First-principles data

NaAcPo2 in #166 by PBEsol (remark: without LO-TO splitting) → highest zone-center phonon frequency 135 cm⁻¹
CaYAuSn(110) in #216, 7.8 Å slab by r2SCAN → work function 3.40 eV
PdSnSe4 in C2/m, Te substituting for Se (next to 2 Pd and 1 Sn), 1 in 24 by vdW-DF-cx (remark: doubtful: it includes the strain energy of another functional's geometry) → substitution energy 0.20 eV
In4HgSeTe2 in P2/m, neutral In vacancy (next to 1 Hg, 2 Se and 3 Te), 32-atom cell by r2SCAN+SOC → density of states within about 0.4 eV of the Fermi level 0.353 states/eV per atom
ilmenite-type ZnSiO3 in R-3 by HSE06 → calculated smallest direct gap 6.153 eV
CeOsSi3(100) in #107, 6.2 Å slab by r2SCAN → density of states within about 0.2 eV of the Fermi level 1.170 states/eV per atom
La6As2SeS3 in C2/m, neutral S-on-As antisite, 36-atom cell, from the pure elements by r2SCAN+SOC (remark: doubtful: it includes the strain energy of another functional's geometry) → formation energy -1.03 eV
Hf2TiSiC4 in P3m1, Ta substituting for Ti, 1 in 4 by PET-OMat-S (machine-learned potential) → substitution energy -0.12 eV
WTiMo2S8 in #156, neutral W-on-Mo antisite defect (site 2 of 2), 36-site supercell by rVV10 → density of states within about 0.4 eV of the Fermi level 0.165 states/eV per atom
ScPtCu in #107 by MVS → density of states within about 0.2 eV of the Fermi level 0.514 states/eV per atom, mean Fermi velocity 4.617 10⁵ m/s
Ba2As in #62, substitutional Ge impurity at the As site, substituted fraction x = 1/8 by HSE06 → density of states within about 0.4 eV of the Fermi level 0.602 states/eV per atom
Co2Ge3O8 in C2/m by LDA → calculated band gap 0.00 eV